First-principles data

manganese tantalate (P-31m) by r2SCAN+U → net moment 0.0 μB/atom
F6 Hg2 Th1 (Ibam) by r2SCAN+rVV10 → net moment 0.0 μB/atom
Mg1 O6 Re1 Sc1 (P-1) by r2SCAN+rVV10 → net moment 0.0 μB/atom
Ag3 F14 Ti2 (P-1) by r2SCAN+U → net moment 0.0 μB/atom
Au1 Cl4 Pd1 Rb1 (P21/m) by r2SCAN+rVV10 → net moment 0.0 μB/atom
Ca1 O6 Rb2 Xe1 (Fm-3m) by PBE → net moment 0.0 μB/atom
CsBaYF6 (R3) by HSE06 → net moment 0.0 μB/atom
Ba2 La1 O6 Pu1 (P21/c) by r²SCAN → net moment 0.0 μB/atom